Simulation summary

Within LAK, a neutral nitrogen-site vacancy (VN) (site 3 of 3) in In2Ga2N3As in Pm (cell size N_atoms = 32) (remark: doubtful) is found to have a total magnetization of the cell of 0.409 μB and a largest atomic spin magnetic moment of 0.139 μB.

Within HSE06, an arsenic atom occupying a sulfur lattice site (AsS) (site 2 of 2) in SnSSe in P3m1 (substitution level 1/8) is found to have a total magnetization of the cell of 0.996 μB and a largest atomic spin magnetic moment of 0.224 μB.

Within PBE, a neutral gold-site vacancy (VAu) in AuAsO4 in C2/c (cell size N_atoms = 36) is found to have a total magnetization of the cell of 2.966 μB and a largest atomic spin magnetic moment of 0.444 μB.

Within RPBE, a neutral oxygen-site vacancy (VO) (6-fold site) in ordered Ba0.5Sr0.5TiO3 in R3m (cell size N_atoms = 30) (remark: doubtful: the moment doesn't fit the electron count, so bands are partly filled on this k-mesh) is found to have a total magnetization of the cell of 0.799 μB and a largest atomic spin magnetic moment of 0.172 μB.

Within LDA, a lead atom occupying an aluminum lattice site (PbAl) in LaYAl2O6 in R32 (substitution level 1/8) is found to have a total magnetization of the cell of 1 μB and a largest atomic spin magnetic moment of 0.139 μB.

Within PBEsol, a sulfur atom occupying a chlorine lattice site (SCl) in CsCl-type KCl (substitution level 1/16) is found to have a total magnetization of the cell of 0.997 μB and a largest atomic spin magnetic moment of 0.458 μB.

Within PBE, a neutral aluminum-site vacancy (VAl) (site 2 of 3) in Ga3Al3As5Sb in P3m1 (cell size N_atoms = 36) (remark: doubtful) is found to have a total magnetization of the cell of 0.131 μB and a largest atomic spin magnetic moment of 0.014 μB.

N substituting for O in NaReO4 in I41/a (6.25% N) was studied in r2SCAN, where its total magnetization of the cell equals 1 μB.

A silver atom occupying a manganese lattice site (AgMn) in MnBr2 in C2/m (substitution level 1/12) was studied in r2SCAN+rVV10 (remark: doubtful: the moment doesn't fit the electron count, so bands are partly filled on this k-mesh), where its total magnetization of the cell equals 5.235 μB and its largest atomic spin magnetic moment equals 4.472 μB.

A neutral nitrogen-site vacancy (VN) (site 8 of 8) in ordered Si2.5Ge0.5N4 in Pm (cell size N_atoms = 28) was studied in r2SCAN (remark: doubtful), where its total magnetization of the cell equals 0.333 μB and its largest atomic spin magnetic moment equals 0.059 μB.

Within mBJ, Ga substituting for C in LiC in Immm (under -1.5% of biaxial strain in the (100) plane, 1 in 16) (remark: doubtful) is found to have a total magnetization of the cell of 1 μB.

Within r2SCAN, a tin atom occupying a phosphorus lattice site (SnP) in cristobalite-type BPO4 (substitution level 1/5) is found to have a total magnetization of the cell of 1 μB and a largest atomic spin magnetic moment of 0.147 μB.

Within SCAN, a neutral aluminum-on-antimony antisite defect (AlSb) (next to 1 Al and 3 In) in ordered In0.5Al0.5Sb in P3m1 (cell size N_atoms = 36) (remark: doubtful) is found to have a total magnetization of the cell of 0.236 μB and a largest atomic spin magnetic moment of 0.014 μB.

A neutral zinc-site vacancy (VZn) (site 2 of 3) in ordered Mg0.5Zn0.5O in Cm (cell size N_atoms = 36) was studied in PBE, where its total magnetization of the cell equals 2 μB and its largest atomic spin magnetic moment equals 0.279 μB.

Within PBE+D3(BJ), Ge substituting for Ga (site 2 of 3) in InGa3Se4 in P3m1 (1 in 12) (remark: doubtful: the moment doesn't fit the electron count, so bands are partly filled on this k-mesh) is found to have a total magnetization of the cell of 0.555 μB and a largest atomic spin magnetic moment of 0.068 μB.

Within PBE+rVV10L+U, an iron atom occupying a manganese lattice site (FeMn) in MnS in R-3m (substitution level 1/14) is found to have a total magnetization of the cell of 1 μB and a largest atomic spin magnetic moment of 4.522 μB.

A neutral Al-on-P antisite (site 1 of 2) in Al5P3As2 in I-4m2 (50-atom cell) was studied in r2SCAN, where its total magnetization of the cell equals 2 μB and its largest atomic spin magnetic moment equals 0.251 μB.

Within PBE, a neutral F vacancy in LiF2H in R-3m (under -2% of biaxial strain in the (0001) plane (on the ordered crystal's own axes), 32-atom cell) is found to have a total magnetization of the cell of 1 μB.

Within PBEsol, N substituting for O (site 1 of 2) in ScCu2InO4 in P-3m1 (1 in 16) is found to have a total magnetization of the cell of 0.999 μB and a largest atomic spin magnetic moment of 0.199 μB.

Within PBEsol, a neutral silicon-on-magnesium antisite defect (SiMg) (site 2 of 2) in ordered MgSn0.5Si0.5N2 in I-4 (cell size N_atoms = 40) (remark: doubtful) is found to have a total magnetization of the cell of 0.380 μB and a largest atomic spin magnetic moment of 0.021 μB.

Br substituting for Se (site 1 of 3) in Ga4TeSe3 in P3m1 (under +2.4% of biaxial strain in the (0001) plane, 1 in 12) was studied in PBE+D3(BJ) (remark: doubtful: the moment doesn't fit the electron count, so bands are partly filled on this k-mesh), where its total magnetization of the cell equals 0.556 μB and its largest atomic spin magnetic moment equals 0.027 μB.

Within r2SCAN+D4, a neutral zinc-on-indium antisite defect (ZnIn) in InGaZnO4 in Imma (cell size N_atoms = 28) is found to have a total magnetization of the cell of 1 μB and a largest atomic spin magnetic moment of 0.130 μB.

Within r2SCAN, a neutral silicon-site vacancy (VSi) in Ge2SiN4 in Cc (cell size N_atoms = 28) is found to have a total magnetization of the cell of 4 μB and a largest atomic spin magnetic moment of 0.566 μB.

Within PBE+U, a tantalum atom occupying a zirconium lattice site (TaZr) in ordered Hf0.5Zr0.25Ti0.25O2 in P-42m (substitution level 1/4) is found to have a total magnetization of the cell of 1 μB and a largest atomic spin magnetic moment of 0.511 μB.